Computed values

formula, space group, case, functional, remark, ¹¹⁹Sn isotropic hyperfine parameter [MHz], axial component b of the tin-119 hyperfine tensor (A∥ = A_iso + 2b) [MHz]
m-HfO2, -, "native O interstitial adjacent to a Sn-for-Hf substitution (O_i–Sn_Hf), charge -1, spin 1/2, about C1 symmetry, nucleus: Sn with 7 O at 2.03 to 2.29 Å, part of the defect, 3.62 Å from the atom with the most spin", HSE, this charge is never the stable one; the isotropic part lacks core polarization, 1.66, -0.51
monoclinic ZrO2, P21/c, "Sn on Zr's site, charge -1, spin 1/2, about C1 symmetry, nucleus: Sn with 6 O at 2.07 to 2.37 Å, part of the defect and with the most spin", DD-PBE0 on HSE06 geometries, this charge is never the stable one; the isotropic part lacks core polarization, -24499, -63.3